Zr6MnPb2 in P-62m; PET-OMat-S (machine-learned potential); average volume per atom: 22.2 Å3/atom
Ge4SnSiN8 in No. 160; PBEsol; average volume per atom: 10.2 Å3/atom